{"formula": "reaction Ru(CH2CHCH2)2(cod)* → Ru(CH2CHCH2)2* + cod* on Ru(0001)", "case": "cod: 1,5-cyclooctadiene", "xc": "RPBE//rev-vdW-DF2", "remark": "it probably has a faster way to split; only an estimate, as no saddle converged; the reactant is unbound in this method, so this means little", "activation energy (Ea) relative to the adsorbed reactant state [eV]": 1.81}